Simulation summary

## LaNi2SnP (P4/nmm), (100) surface, 6.4 Å film
DFT (r2SCAN) results
WF: 3.50 eV

## LaNi3Cu2 (P6/mmm), neutral La vacancy, 36-atom cell, from the pure elements
DFT (PBEsol) results
formation energy E_f: 4.14 eV

## rhombohedral SnSi₈C (R3m)
HISS results
calculated bandgap energy: 0.00 eV

## tetragonal Fe₂PdNi (100) surface (I4/mmm), 7.2-Å-thick slab
DFT (r2SCAN) results
density of electronic states g(E) within roughly 0.2 eV on either side of the Fermi level: 0.666 states/eV per atom
spin polarization ratio near the Fermi energy: -64.26 %
largest local spin magnetic moment μ_spin: 3.323 μB

## rhombohedral InS (indium monosulfide) (R-3m)
r2SCAN+D3(BJ)-ATM+SOC results
electron band mass: 0.18 m₀
measured: InS (orthorhombic, Pnnm): electron mass 0.4 m_e

## hexagonal Ca₂Ag (10-10) surface (P-62m), 21.2-Å-thick slab
GAM results
remark: doubtful: it includes the strain energy of another functional's geometry
surface energy σ: 0.66 J/m²

## monoclinic CuCdAlS₃ (010) surface (Cm), 3.8-Å-thick slab
HISS results
calculated bandgap energy: 3.47 eV

## trigonal HfCo₃Al₂ (P-3m1), Ga_{Co} center (next to 4 Al and 4 Hf), substituted fraction x = 1/18
DFT (PBEsol) results
density of electronic states g(E) within roughly 0.4 eV on either side of the Fermi level: 0.553 states/eV per atom
spin polarization ratio near the Fermi energy: 11.26 %
total spin moment per cell: 5.471 μB
largest local spin magnetic moment μ_spin: 0.634 μB

## orthorhombic HC₂N₃ (110) surface (Cmc2₁), 7.7-Å-thick slab
DFT-LDA results
calculated lowest direct band-gap energy E_dir: 3.441 eV

## cubic HfPdCuIn (110) surface (F-43m), 11.3-Å-thick slab
DFT (r2SCAN) results
density of electronic states g(E) within roughly 0.2 eV on either side of the Fermi level: 0.508 states/eV per atom

## Rb2TiBr2Cl4 (I4/mmm)
DFT-LDA results
formation energy from the elements: -1.97 eV per atom

## monoclinic TaNb₄Se₂S₂ (001) surface (C2/m), 20.8-Å-thick slab
hybrid DFT (HSE06) results
WF: 4.20 eV

## Sb2S2Te (R3m), sheet, 3 layers
rVV10 results
cleaving energy: 0.53 J/m²

## C54 RuAl₂, Ca_{Ru} center, substituted fraction x = 1/8
DFT (r2SCAN) results
remark: doubtful
total spin moment per cell: 0.222 μB
largest local spin magnetic moment μ_spin: 0.027 μB

## monoclinic TiCoNi₂Si₂ (P2₁/m)
PET-OMat-S (machine-learned potential) results
bulk modulus B_0: 187 GPa

## tetragonal Ca₅Ag₄Zn (101) surface (P4/mmm), 7.2-Å-thick slab
DFT (PBEsol) results
WF: 3.27 eV

## Ag₂In, (001)-oriented film, thickness ≈ 12 Å, indexed as {0001} in the underlying hexagonal cell, Sn substituted for the outermost In
DFT (r2SCAN) results
density of electronic states g(E) within roughly 0.2 eV on either side of the Fermi level: 0.317 states/eV per atom

## tetragonal CuSiP₂ (I-42d)
DFT-LDA results
mean atomic volume: 17.2 Å3/atom

## monoclinic CaOCl (C2/m), 2D form, thickness of 3 layers
HSE06+D3 results
average nearest-neighbor distance ⟨d_NN⟩: 2.195 Å
thickness between the outermost atoms: 23.46 Å
average spacing between neighboring layers: 8.852 Å

## Na4UO5 (I4/m), Nb substituting for U, 1 in 4
DFT (r2SCAN) results
remark: doubtful
total spin moment per cell: 0.244 μB
largest local spin magnetic moment μ_spin: 0.046 μB

## triclinic Pb₄Cd₃S₅Te₂ (P1), neutral Te_{Pb} center (site 2 of 4), pure-element reservoirs, 28-atom supercell
DFT (PBEsol) results
formation energy E_f: 1.39 eV

## rhombohedral Ti₈Pb₃SiN₄ (R-3m)
hybrid DFT (HSE06) results
mean atomic volume: 14.5 Å3/atom

## orthorhombic Ca₃Pd₂Au (010) surface (Cmmm), 22.2-Å-thick slab
r2SCAN+SOC results
density of electronic states g(E) within roughly 0.2 eV on either side of the Fermi level: 0.358 states/eV per atom

## trigonal Ca₃AuIn₃Ge₂ (P31m)
MS1 results
density of electronic states g(E) within roughly 0.4 eV on either side of the Fermi level: 0.212 states/eV per atom

## tetragonal Sr₂NiAuN (P4/mmm), neutral V_{N} center, 30-atom supercell
PBEsol+DMFT results
largest persistent d-electron local moment in the paramagnet: 0.020 μB
largest unscreened (instantaneous) d-shell local moment: 0.650 μB

## tetragonal Pt₄Sn (100) surface (I4/m), 9.4-Å-thick slab
MS0 results
WF: 5.11 eV

## rhombohedral B₂PSb (11-20) surface (R3m), 6.9-Å-thick slab
sX-LDA results
calculated bandgap energy: 0.83 eV

## rhombohedral CaCu₃ (R-3m), Hf_{Ca} center, substituted fraction x = 1/8
SCAN+rVV10 results
density of electronic states g(E) within roughly 0.4 eV on either side of the Fermi level: 0.401 states/eV per atom

## orthorhombic Ta₂NbMoB₄ (Amm2), neutral Hᵢ center, 24-atom supercell
DFT (PBEsol) results
remark: doubtful: two programs disagree under PBEsol
reflectance at 589 nm: 48.60 %
optical extinction coefficient at a wavelength of 589 nm: 2.712
optical extinction coefficient at a wavelength of 193 nm: 2.268

## trigonal IrCo₁₀Ni₃ (P3m1)
DFT (PBEsol) results
cell length a: 2.503 Å
lattice parameter c: 27.89 Å

## tetragonal Sr₂PtNSb (P4/mmm), Pb_{Sb} center, substituted fraction x = 1/6
DFT (r2SCAN) results
energy of substitution: 1.10 eV

## hexagonal Mo₂CSi (11-20) surface (P-6m2), 4.4-Å-thick slab
hybrid DFT (HSE06) results
remark: doubtful: it includes the strain energy of another functional's geometry
surface energy σ: 2.65 J/m²